Formula	Symmetry	Case	Method	Remark	Result
Y2IrAgC	P4/mmm, no. 123	-	HSE06	-	E_f -0.65 eV per atom
FePd2Cu	P4/mmm, no. 123	+1.5% uniaxial strain along [001]	EAM (force field)	without LO-TO splitting	highest phonon wavenumber at q = 0 (without LO–TO splitting) 242 cm⁻¹
B5PAs3Sb	R3m, no. 160	-	r²SCAN+D3(BJ)-ATM	-	electron band mass 0.31 m_0
Cd5ZnSTe5	P3m1, no. 156	-	Stillinger-Weber (force field)	-	V/N 31.3 Å3/atom
HgZn3SeTeS2	Pmm2, no. 25	-	PBEsol	-	transverse elastic wave velocity in the polycrystal 2.002 km/s; Debye temperature ΘD from the average sound velocity 233.9 K
MoVSe4	P-6m2, no. 187	-	LDA	doubtful	E_f -0.73 eV per atom
Ag2MgGeSe2Te2	C2, no. 5	on the lattice of Ag2CdGeSe2Te2	SevenNet-0 (machine-learned potential)	without LO-TO splitting	highest phonon wavenumber at q = 0 (without LO–TO splitting) 236 cm⁻¹
ScTaGa	P4/nmm, no. 129	-	PET-OMat-S (machine-learned potential)	-	V/N 19.7 Å3/atom
TiNbC2	R3m, no. 160	-	SevenNet-0 (machine-learned potential)	-	second-order elastic constant C44 98.80 GPa; polycrystalline Poisson's ratio ν (Hill average) 0.310; polycrystalline longitudinal elastic wave velocity vl 8.141 km/s; transverse elastic wave velocity in the polycrystal 4.268 km/s; Debye temperature ΘD from the average sound velocity 639.9 K
Cd2Al2O5	Ima2, no. 46	-	r²SCAN+D3(BJ)	-	E_f -2.37 eV per atom
Zr4InB2Se	P-6m2	-	PBEsol	-	E_f -0.80 eV per atom
LiGaSTe	Cc, no. 9	-	r2SCAN	-	V/N 24.7 Å3/atom
Sc3Cu2Zn	P4/mmm, no. 123	-	r2SCAN	-	E_f -0.33 eV per atom
V3S2	I4/mmm, no. 139	-	r²SCAN+D3(BJ)	without LO-TO splitting	highest phonon wavenumber at q = 0 (without LO–TO splitting) 415 cm⁻¹
B2 NiMn	-	+1.6% uniaxial strain along [110], other dimensions held	PBEsol	-	DOS within ~0.2 eV of EF 0.782 states/eV per atom; average electron speed at the Fermi level 3.246 10⁵ m/s; electron spin polarization in an energy window around EF -64.98 %; maximum local spin moment 3.448 μ_B; ΔE vs. the undeformed cell 2.603 meV per atom; uniaxial stress (+ tensile, − compressive) 4.383 GPa
Mg2LuNbO6	R3, no. 146	-	SevenNet-0 (machine-learned potential)	-	E_f -2.94 eV per atom